Computed values

Within r²SCAN, Al₃Ru₂Fe [P4/mmm] is found to have a formation energy of -0.6 eV per atom.
Within r²SCAN, SnCuGd [P6₃mc] is found to have a formation energy of -0.6 eV per atom.
SnSrN [P4/nmm] was studied in r²SCAN, where its formation energy equals -0.6 eV per atom.
Within r²SCAN+U, ZnVP2O7 [P-1] is found to have a formation energy of -2.4 eV per atom.
LaCs₃Br₆ [C2/c] was studied in r²SCAN+rVV10, where its formation energy equals -2.2 eV per atom.
Zn₄PtPd₁₅ [P4/mmm] was studied in r²SCAN, where its formation energy equals -0.3 eV per atom.
Within r²SCAN, Zn₆Cu₆Ti [Immm] is found to have a formation energy of -0.1 eV per atom.
SnK₂S₄ [C2/m] was studied in r²SCAN+rVV10, where its formation energy equals -0.9 eV per atom.